HfO2(001) (monoclinic, hydroxylated, bridging OH at 7.6 nm⁻²), As atom (bonded to 3 H, and to Hf of the surface) of intact adsorbed AsH3, coverage 0.95 per nm²
functional: PBEsol ΔSCF on r2SCAN+rVV10 geometries
remark: not checked against measurements
As 3d5/2 binding energy shift relative to As bonded to 3 H in gas-phase AsH3: -0.88 eV